We ran PET-OMAD-S (machine-learned potential) on ordered Hg0.5Zn0.5Se in P3m1 and found that its K_0 is 55 GPa. When InSbS3 in Pmn21 is calculated with PET-OMAD-S+D3(BJ) (machine-learned potential), the K_0 is 30 GPa. When Au2HgPbTe4 in I-42m is calculated with MACE-MPA-0 (machine-learned potential), the K_0 is 34 GPa. We ran MACE-MPA-0 (machine-learned potential) on K2H6SiO6 in R-3 and found that its K_0 is 34 GPa.